Calculations on an In atom (bonded to 6 O at 2.02 to 2.60 Å) in amorphous In-Ga-Zn oxide (In:Ga:Zn = 3:2:1) (defect-free, quenched sample 8) with LAK on r2SCAN geometries (remark: such values missed their lab check, which had only other elements; a learned potential made the glass) yield a C_Q(¹¹⁵In) of 311 MHz. With r2SCAN with semicore states, we obtain for an In atom (bonded to 6 O at 2.06 to 2.44 Å) (the lower in coupling of 2 such) in amorphous In2O3 (defect-free quenched configuration #6) (remark: such values missed their lab check, which had only other elements; a learned potential made the glass) a C_Q(¹¹⁵In) of -234 MHz. With HSE06 on r2SCAN geometries, we obtain for an In atom (bonded to 5 O; 2.79 Å from the defect) at an O vacancy with one H 2.7 Å away (charge -1; as H on metal; the missing O was bonded to 3 In; the metals nearest to the vacant site are Ga at 1.6 Å, In at 2.1 Å, In at 2.1 Å, In at 2.2 Å and In at 3.9 Å) in amorphous indium gallium zinc oxide with an atomic ratio of In:Ga:Zn = 10:1:1 (remark: such values missed their lab check, which had only other elements; a learned potential made the glass; it may ionize in a larger cell; metals trap two of the electrons, and in HSE06 such forms are almost never as stable as charge +1) a C_Q(¹¹⁵In) of -186 MHz. With DFT-r2SCAN, we obtain for an In atom (bonded to 5 O; to 6 O without the defect; 2.37 Å from the defect) at an O vacancy (charge +2; the missing O was bonded to 3 In; nearest metals In at 2.3 Å, In at 2.4 Å, In at 2.8 Å, In at 3.6 Å and In at 3.6 Å) in amorphous indium gallium zinc oxide with an atomic ratio of In:Ga:Zn = 4:1:1 (remark: such values missed their lab check, which had only other elements; a learned potential made the glass; includes a lasting rearrangement of the glass; the sign means little, as η is near 1) a C_Q(¹¹⁵In) of 187 MHz and an electric field gradient asymmetry parameter of 0.93. Calculations on an In atom (neighbours O at 2.06, 2.07, 2.16, 2.23 and 2.31 Å; nearest metal Zn at 3.20 Å; 3.67 Å from the defect) at an O vacancy (charge +2; the missing O was bonded to 2 In and 2 Zn; nearest metals Zn at 2.1 Å, Zn at 2.2 Å, In at 2.3 Å, In at 2.8 Å and In at 3.3 Å) in amorphous In-Zn-O with In:Zn = 1:1 with HSE06 on r2SCAN geometries (remark: such values missed their lab check, which had only other elements; a learned potential made the glass) yield a C_Q(¹¹⁵In) of 255 MHz and an electric field gradient asymmetry parameter of 0.59. With DFT-r2SCAN, we obtain for an In atom (neighbours O at 1.99, 2.06, 2.09, 2.22 and 2.52 Å; nearest metal Ga at 2.99 Å; 2.46 Å from the defect) at an O vacancy (charge +2; the missing O was bonded to 4 In; nearest metals In at 2.3 Å, In at 2.4 Å, In at 2.5 Å, In at 2.8 Å and In at 3.0 Å) in amorphous In-Ga-O with In:Ga = 2:1 (remark: such values missed their lab check, which had only other elements; a learned potential made the glass) a C_Q(¹¹⁵In) of -355 MHz and an electric field gradient asymmetry parameter of 0.49. With LAK on r2SCAN geometries, we obtain for an In atom (bonded to 6 O at 2.09 to 2.49 Å) in amorphous In-Ga-Zn oxide (In:Ga:Zn = 2:3:1) (defect-free, quenched sample 7) (remark: such values missed their lab check, which had only other elements; a learned potential made the glass) a C_Q(¹¹⁵In) of 239 MHz. Calculations on an In atom (bonded to 5 O; to 6 O without the defect; 3.31 Å from the defect) at interstitial H (charge -1; as a hydroxyl; nearest metals Ga at 2.3 Å, Ga at 2.4 Å, Ga at 2.6 Å, Ga at 3.0 Å and In at 3.3 Å) in amorphous In-Ga-O with In:Ga = 1:2 with DFT-r2SCAN (remark: such values missed their lab check, which had only other elements; a learned potential made the glass; metals trap two of the electrons, and in HSE06 such forms are almost never as stable as charge +1) yield a C_Q(¹¹⁵In) of 332 MHz and an electric field gradient asymmetry parameter of 0.19. Calculations on an In atom (bonded to 6 O; 2.85 Å from the defect) at interstitial H (charge -1; as a hydroxyl; nearest metals In at 2.5 Å, In at 2.6 Å, In at 2.8 Å, In at 2.9 Å and In at 3.3 Å) in amorphous In-Zn oxide (In:Zn = 1:2) with LAK on r2SCAN geometries (remark: such values missed their lab check, which had only other elements; a learned potential made the glass; metals trap two of the electrons, and in HSE06 such forms are almost never as stable as charge +1; includes a lasting rearrangement of the glass) yield a C_Q(¹¹⁵In) of -146 MHz. Calculations on an In atom (bonded to 5 O at 2.03 to 2.29 Å) in amorphous In-Zn-O with In:Zn = 5:1 (defect-free quenched configuration #3) with r2SCAN with semicore states (remark: such values missed their lab check, which had only other elements; a learned potential made the glass) yield a C_Q(¹¹⁵In) of -433 MHz. Calculations on an In atom (bonded to 5 O; to 6 O without the defect; 2.62 Å from the defect) at an O vacancy (charge 0; the missing O was bonded to 3 In and 1 Zn; nearest metals In at 1.7 Å, Zn at 1.8 Å, In at 2.1 Å, In at 2.6 Å and Zn at 3.5 Å) in amorphous indium gallium zinc oxide with an atomic ratio of In:Ga:Zn = 2:1:2 with DFT-r2SCAN (remark: such values missed their lab check, which had only other elements; a learned potential made the glass) yield a C_Q(¹¹⁵In) of 175 MHz and an electric field gradient asymmetry parameter of 0.42. Calculations on an In atom (bonded to 6 O; 3.01 Å from the defect) at interstitial H (charge +1; as a hydroxyl; nearest metals Zn at 2.3 Å, Zn at 2.5 Å, Ga at 2.7 Å, Ga at 3.0 Å and In at 3.0 Å) in a-InGaZnO4 obtained at a quenching rate of 270 K ps⁻¹ with DFT-r2SCAN (remark: such values missed their lab check, which had only other elements; a learned potential made the glass) yield a C_Q(¹¹⁵In) of -195 MHz and an electric field gradient asymmetry parameter of 0.25.